First-principles data

When a Ga(Ge) center (site 2 of 2) in C₃Ge₂Si₃ (Pm) (substitution level 1/8) is calculated with PET-OMAD-S (machine-learned potential), the substitutional energy is -0.86 eV. When a Zn(Ga) center in GaIr₂Ni₅ (Fmmm) (substitution level 1/4) is calculated with PET-MAD-S 1.6 (machine-learned potential), the substitutional energy is 0.31 eV. When an Ir(In) center in corundum-type In₂S₃ (substitution level 1/12) is calculated with r²SCAN+D3(BJ)-ATM, the substitutional energy is 1.09 eV. We ran DFT-r2SCAN on an In(Ge) center in CaGeNi (P4/nmm) (substitution level 1/8) and found that its substitutional energy is 0.67 eV. When a Ru(Mo) center in β-B₂Mo (R-3m) (substitution level 1/8) is calculated with DFT-r2SCAN, the substitutional energy is 1.12 eV. When a Cl(Se) center (site 2 of 2) in Pt₃Se₄ (R-3m) (substitution level 1/16) is calculated with PET-MAD-S 1.6 (machine-learned potential) (remark: doubtful: it includes the strain energy of another functional's geometry), the substitutional energy is 0.10 eV. When an As(Se) center (site 2 of 4) in Cd₅PbSe₆ (R3) (substitution level 1/24) is calculated with MS-B86bl (remark: doubtful: it includes the strain energy of another functional's geometry), the substitutional energy is 1.65 eV. When an Ag(Mg) center in In₆MgZr (P4/mmm) (substitution level 1/4) is calculated with DFT (LDA) (remark: doubtful: it includes the strain energy of another functional's geometry), the substitutional energy is 0.61 eV. We ran DFT (LDA) on a Se(Ge) center in chalcopyrite CdGeP₂ (substitution level 1/8) (remark: doubtful: it includes the strain energy of another functional's geometry) and found that its substitutional energy is 2.31 eV. We ran DFT-PBEsol on a Ta(Cr) center in Cr₂H₄K₂MgO₁₀ (P-1) (substitution level 1/6) (remark: doubtful: the cell isn't fully relaxed) and found that its substitutional energy is -0.05 eV. When an Y(Zr) center in PdSiZr (Pnma) (substitution level 1/8) is calculated with r²SCAN-L (remark: doubtful: it includes the strain energy of another functional's geometry), the substitutional energy is 0.23 eV. When Sb substituting for Si (site 2 of 2) in Pd2Si (P31m) (1 in 9) is calculated with DFT-HSE06, the substitutional energy is 0.53 eV. When a Zn(Ga) center (next to 4 Cu, 4 Ga and 2 Pd) in Cu₃Ga₈Pd₂ (Cmmm) (substitution level 1/16) is calculated with r²SCAN+SOC (remark: doubtful: it includes the strain energy of another functional's geometry), the substitutional energy is -0.01 eV. When a Ca(Sn) center in orthorhombic Cd₂O₄Sn (substitution level 1/4) is calculated with DFT-r2SCAN, the substitutional energy is 1.88 eV. When Co substituting for Ni in NiZnAs (F-43m) (1 in 8) is calculated with DFT-HSE06 (remark: doubtful: it includes the strain energy of another functional's geometry), the substitutional energy is 1.16 eV. We ran MACE-MPA-0+D3(BJ) (machine-learned potential) on Ti substituting for Ga (site 2 of 2) in CaGa4O7 (C2/c) (1 in 8) and found that its substitutional energy is -2.44 eV. When a Pd(Ag) center (site 1 of 3) in Ag₅Cu₂ (R-3m) (substitution level 1/20) is calculated with DFT-PBEsol, the substitutional energy is -0.30 eV. When a La(Ta) center in alpha-CTa₂ (P-3m1) (substitution level 1/18) is calculated with PET-OMat-S (machine-learned potential), the substitutional energy is 4.04 eV. We ran rVV10 on Bi substituting for Te (site 1 of 4) in In7GaTe4Se4 (Pm) (1 in 8) and found that its substitutional energy is 1.28 eV. We ran optB86b-vdW on a Hg(Cd) center in CdMg₂S₄Zn (I-42m) (substitution level 1/5) (remark: doubtful: it includes the strain energy of another functional's geometry) and found that its substitutional energy is 1.04 eV. We ran SevenNet-0 (machine-learned potential) on Se substituting for Te in SnTe2 (C2/m) (1 in 16) (remark: doubtful: it includes the strain energy of another functional's geometry) and found that its substitutional energy is -0.16 eV. When a Sn(Si) center (next to 4 Ge, 1 Mo, 1 Si and 4 W) in GeMoSi₃W (P4mm) (substitution level 1/12) is calculated with DFT (LDA) (remark: doubtful: it includes the strain energy of another functional's geometry), the substitutional energy is 1.79 eV. When an Ag(Bi) center in BiNbTi₆ (Amm2) (substitution level 1/4) is calculated with DFT-PBEsol, the substitutional energy is 0.83 eV. When an Ag(Cu) center in Cu₄InMg (F-43m) (substitution level 1/16) is calculated with DFT-HSE06, the substitutional energy is 0.29 eV. We ran MACE-MPA-0 (machine-learned potential) on I substituting for Te (site 1 of 3) in Hf2TiTe6 (P-3m1) (1 in 24) (remark: doubtful: it includes the strain energy of another functional's geometry) and found that its substitutional energy is -0.25 eV. We ran OFR2 on N substituting for C in Si5C (Cmc21) (1 in 6) (remark: doubtful: it includes the strain energy of another functional's geometry) and found that its substitutional energy is -1.21 eV. When Re substituting for Nb in ilmenite-type LiNbO3 (R-3) (1 in 8) is calculated with DFT (LDA) (remark: doubtful: it includes the strain energy of another functional's geometry), the substitutional energy is 5.36 eV. We ran SG4 on a Ga(In) center in InMg₂NbRh₄ (P4/mmm) (substitution level 1/4) and found that its substitutional energy is -0.46 eV. We ran LAK on an Au(Si) center in Hf₃Si₂ (P4/mbm) (substitution level 1/12) (remark: doubtful: it includes the strain energy of another functional's geometry) and found that its substitutional energy is 1.53 eV. We ran DFT-HSE06 on a Ni(Al) center (11-fold site) in ε-Al₈Fe₅ (substitution level 1/16) (remark: doubtful: it includes the strain energy of another functional's geometry) and found that its substitutional energy is -1.19 eV. When an Y(La) center in Al₃LaO₆ (C2/c) (substitution level 1/4) is calculated with r²SCAN+D3(BJ), the substitutional energy is 0.01 eV. We ran DFT-HSE06 on an Au(Ni) center (site 2 of 3) in As₃Ni₄Y₂Zn (C222) (substitution level 1/12) and found that its substitutional energy is 1.03 eV.